Computed values

Experiment gives GaTe (C2/m) an ionisation energy of 4.95 eV. We ran DFT-LDA on a free-standing 2D crystal of h-GaTe (1 layer) and found that its ionization energy is 5.53 eV.

When the (11-20) AlCu₂InO₄ surface (#164) (4.7 Å film) is calculated with MACE-MPA-0 (machine-learned potential), the surface energy is 0.89 J/m2.

When neutral Oᵢ in Hg₂GeO₄ (#70) (28-atom cell, from the pure elements) is calculated with DFT-LDA (remark: doubtful: it includes the strain energy of another functional's geometry), the defect formation energy is 0.87 eV.

When neutral Hᵢ in Ga₂AlN₃ (#186) (48-atom cell, from the pure elements) is calculated with DFT (PBEsol), the defect formation energy is 2.96 eV.